{"formula": "Ni₃CuAl₂ intermetallic", "sg": "P4/mmm", "case": "(110) face, slab thickness = 4.1 Å", "xc": "DFT-HSE06", "N(E) within ~0.2 eV of E_F [states/eV per atom]": 0.378}
{"formula": "Ti₂Co intermetallic", "case": "thin (001)-oriented layer, t_film ≈ 10 Å, surface ∥ parent {100}_cubic, outermost Ti → Nb", "xc": "PBEsol+SOC", "N(E) within ~0.2 eV of E_F [states/eV per atom]": 1.340, "maximum local spin moment [μB]": 0.820, "magnitude of the largest atomic orbital magnetic moment [μB]": 0.039}
{"formula": "Cu₂SnS₃ (copper tin sulfide)", "case": "thin (010)-oriented layer, approximately 11 Å thick, indexed in the ordered unit cell, with Te on the outermost S sites", "xc": "DFT-r2SCAN", "N(E) within ~0.2 eV of E_F [states/eV per atom]": 0.117}
{"formula": "AgCu5", "sg": "P4/mmm", "case": "(110) surface, 7.5 Å film", "xc": "DFT-PBEsol", "remark": "doubtful", "N(E) within ~0.2 eV of E_F [states/eV per atom]": 0.368}
{"formula": "Hf4In2BN", "sg": "P-3m1", "case": "(10-10) surface, 5.8 Å film", "xc": "HISS", "N(E) within ~0.2 eV of E_F [states/eV per atom]": 0.527}
{"formula": "CoPt₂Ni intermetallic", "case": "thin (100)-oriented layer, film thickness ca. 9 Å, Miller indices {110} in the underlying tetragonal lattice, Sn substitution at the outermost Pt positions", "xc": "DFT-HSE06", "N(E) within ~0.2 eV of E_F [states/eV per atom]": 0.276, "spin polarisation in the vicinity of the Fermi level [%]": 5.66, "maximum local spin moment [μB]": 2.371}
{"formula": "AgSn4Sb5", "sg": "I4/mmm", "case": "(001) surface, 15.0 Å film", "xc": "DFT (LDA)", "N(E) within ~0.2 eV of E_F [states/eV per atom]": 0.473}
{"formula": "TiAl2", "sg": "Pmmn", "case": "(100) surface, 6.2 Å film", "xc": "r2SCAN+rVV10", "N(E) within ~0.2 eV of E_F [states/eV per atom]": 0.736}
{"formula": "Au₂GeSb", "sg": "R3̄m", "case": "(112̄0) face, slab thickness = 4.0 Å", "xc": "r2SCAN+SOC", "N(E) within ~0.2 eV of E_F [states/eV per atom]": 0.399}
{"formula": "Hf₃Pt₂PdZnIn₂", "sg": "Amm2", "xc": "DFT-r2SCAN", "N(E) within ~0.2 eV of E_F [states/eV per atom]": 0.269}
{"formula": "Hf₂Au₃Cu intermetallic", "case": "thin (110)-oriented layer, about 7 Å thick, with palladium in place of the outermost gold", "xc": "DFT-r2SCAN", "N(E) within ~0.2 eV of E_F [states/eV per atom]": 0.567}
{"formula": "Li2ZnSi", "sg": "P63/mmc", "xc": "r2SCAN+D3(BJ)", "N(E) within ~0.2 eV of E_F [states/eV per atom]": 0.082}
{"formula": "La₂Ni₂Ga intermetallic", "sg": "P4/mbm", "case": "(100) face, slab thickness = 7.2 Å", "xc": "r2SCAN+rVV10", "N(E) within ~0.2 eV of E_F [states/eV per atom]": 0.658}
{"formula": "Heusler ZrNi₂In", "sg": "Fm3̄m", "case": "(110) face, slab thickness = 6.6 Å", "xc": "DFT-r2SCAN", "N(E) within ~0.2 eV of E_F [states/eV per atom]": 0.562}
{"formula": "MgRh₂Zn₂ intermetallic", "case": "thin (100)-oriented layer, approximately 14 Å thick, indexed in the ordered unit cell, with Al on the outermost Zn sites", "xc": "vdW-DF-cx", "N(E) within ~0.2 eV of E_F [states/eV per atom]": 0.360}
{"formula": "Ti₃AuAl₂ intermetallic", "sg": "P4/mmm", "case": "(110) face, slab thickness = 4.0 Å", "xc": "DFT-PBEsol", "N(E) within ~0.2 eV of E_F [states/eV per atom]": 1.833}